According to DFT (LDA), Nb3VO8 (space group Pmmm) (remark: doubtful: it includes the strain energy of another functional's geometry) has an E$_f$ of -2.9 eV/atom.

At the PET-OMat-S (machine-learned potential) level, Ni$_3$CoInBi (space group P$\bar{6}$m2) shows an E$_f$ of 0.2 eV/atom.